Calculated properties

With GGA-PBE, we obtain for the (100) surface of monoclinic ordered PbSe0.2Te0.8 (C2/m, no. 12) (13.2-Å-thick slab) an ionization energy of 4.80 eV.
Calculations on rhombohedral Al4Zr2C5 (R-3m, no. 166) with DFT-LDA yield a density of states within about 0.4 eV of the Fermi level of 0.169 states/eV per atom.